Simulation summary

When tetragonal SnAuMg2La in I4mm is calculated with DFT (r2SCAN), the superconducting temperature at other mu star (0.10) is 0.17 K and the superconducting temperature at other mu star (0.16) is 0.00 K.

When V2GeC in P63/mmc is calculated with DFT (r2SCAN), the superconducting temperature at other mu star (0.10) is 3.5 K and the superconducting temperature at other mu star (0.16) is 0.96 K.

When MoAlB MAB phase in Cmcm is calculated with DFT (r2SCAN), the superconducting temperature at other mu star (0.10) is 0.00 K and the superconducting temperature at other mu star (0.16) is 0.00 K.

When tetragonal RuThSi3 in I4mm is calculated with PBEsol with spin–orbit coupling, the superconducting temperature at other mu star (0.10) is 0.63 K and the superconducting temperature at other mu star (0.16) is 0.00 K.

When rhombohedral Ni3Mg2P in R-3m is calculated with DFT (r2SCAN), the superconducting temperature at other mu star (0.10) is 0.34 K and the superconducting temperature at other mu star (0.16) is 0.00 K.

We ran DFT (r2SCAN) on orthorhombic Au3Hf in Pmmn and found that its superconducting temperature at other mu star (0.10) is 0.32 K and its superconducting temperature at other mu star (0.16) is 0.00 K.

When C15 Pd2Ca in Fd-3m is calculated with DFT (r2SCAN), the superconducting temperature at other mu star (0.10) is 0.00 K and the superconducting temperature at other mu star (0.16) is 0.00 K.

When Ti2NbSi2 in P4/mbm is calculated with DFT (r2SCAN), the superconducting temperature at other mu star (0.10) is 0.00 K and the superconducting temperature at other mu star (0.16) is 0.00 K.

We ran DFT (r2SCAN) on orthorhombic Rh2Si in Pnma and found that its superconducting temperature at other mu star (0.10) is 2.0 K and its superconducting temperature at other mu star (0.16) is 0.57 K.

We ran DFT (r2SCAN) on orthorhombic RhNbTa4 in Cmmm and found that its superconducting temperature at other mu star (0.10) is 0.00 K and its superconducting temperature at other mu star (0.16) is 0.00 K.

When Sc6S5 in C2/m is calculated with DFT (r2SCAN), the superconducting temperature at other mu star (0.10) is 0.46 K and the superconducting temperature at other mu star (0.16) is 0.00 K.

We ran DFT (r2SCAN) on C15 LuRh2 in Fd-3m and found that its superconducting temperature at other mu star (0.10) is 0.16 K and its superconducting temperature at other mu star (0.16) is 0.00 K.

We ran DFT (r2SCAN) on tetragonal RhRu3La2Ge4 in P-4m2 and found that its superconducting temperature at other mu star (0.10) is 0.00 K and its superconducting temperature at other mu star (0.16) is 0.00 K.

We ran DFT (r2SCAN) on tetragonal Nb4SrO6 in P4/mmm and found that its superconducting temperature at other mu star (0.10) is 0.47 K and its superconducting temperature at other mu star (0.16) is 0.00 K.

When Ta3Si in P42/n is calculated with DFT-PBEsol, the superconducting temperature at other mu star (0.10) is 0.30 K and the superconducting temperature at other mu star (0.16) is 0.00 K.

We ran PBEsol with spin–orbit coupling on hexagonal PbCaLi in P-6m2 and found that its superconducting temperature at other mu star (0.10) is 0.00 K and its superconducting temperature at other mu star (0.16) is 0.00 K.

We ran PBEsol with spin–orbit coupling on cubic Ir7Mg4As6 in Im-3m and found that its superconducting temperature at other mu star (0.10) is 0.30 K and its superconducting temperature at other mu star (0.16) is 0.00 K.

When cubic Ta4Sr3O12 in Im-3 is calculated with PBEsol with spin–orbit coupling, the superconducting temperature at other mu star (0.10) is 0.00 K and the superconducting temperature at other mu star (0.16) is 0.00 K.

When hexagonal Ga2Ni3Y in P6/mmm is calculated with DFT (r2SCAN), the superconducting temperature at other mu star (0.10) is 0.00 K and the superconducting temperature at other mu star (0.16) is 0.00 K.

We ran PBEsol with spin–orbit coupling on cubic TaTi3N4 in Pm-3m and found that its superconducting temperature at other mu star (0.10) is 20 K and its superconducting temperature at other mu star (0.16) is 14 K.

When ε-SnCu3 in Pmmn is calculated with DFT (r2SCAN), the superconducting temperature at other mu star (0.10) is 0.00 K and the superconducting temperature at other mu star (0.16) is 0.00 K.

When monoclinic Y5S7 in C2/m is calculated with DFT (r2SCAN), the superconducting temperature at other mu star (0.10) is 0.00 K and the superconducting temperature at other mu star (0.16) is 0.00 K.

When monoclinic Ga4Ca in C2/m is calculated with DFT (r2SCAN), the superconducting temperature at other mu star (0.10) is 0.23 K and the superconducting temperature at other mu star (0.16) is 0.00 K.

When SrZn11 in I41/amd is calculated with DFT (r2SCAN), the superconducting temperature at other mu star (0.10) is 0.00 K and the superconducting temperature at other mu star (0.16) is 0.00 K.

When tetragonal BiAg3Se4 in I-42m is calculated with DFT (r2SCAN), the superconducting temperature at other mu star (0.10) is 0.94 K and the superconducting temperature at other mu star (0.16) is 0.34 K.

We ran PBEsol with spin–orbit coupling on TaRu3 in I4/mmm and found that its superconducting temperature at other mu star (0.10) is 6.2 K and its superconducting temperature at other mu star (0.16) is 3.1 K.

We ran DFT (r2SCAN) on orthorhombic NiNbAs in Pnma and found that its superconducting temperature at other mu star (0.10) is 0.00 K and its superconducting temperature at other mu star (0.16) is 0.00 K.

We ran PBEsol with spin–orbit coupling on MoPt2-type Pt2W and found that its superconducting temperature at other mu star (0.10) is 1.0 K and its superconducting temperature at other mu star (0.16) is 0.18 K.

We ran DFT (r2SCAN) on tetragonal AlAg3Y4 in P4/mmm and found that its superconducting temperature at other mu star (0.10) is 0.85 K and its superconducting temperature at other mu star (0.16) is 0.21 K.

When orthorhombic ZrSc2N3 in Immm is calculated with DFT (r2SCAN), the superconducting temperature at other mu star (0.10) is 0.80 K and the superconducting temperature at other mu star (0.16) is 0.00 K.

When tetragonal Zn2Pt2La in I4/mmm is calculated with PBEsol with spin–orbit coupling, the superconducting temperature at other mu star (0.10) is 0.71 K and the superconducting temperature at other mu star (0.16) is 0.20 K.

When tetragonal Ru2YP2 in I4/mmm is calculated with DFT (r2SCAN), the superconducting temperature at other mu star (0.10) is 0.93 K and the superconducting temperature at other mu star (0.16) is 0.12 K.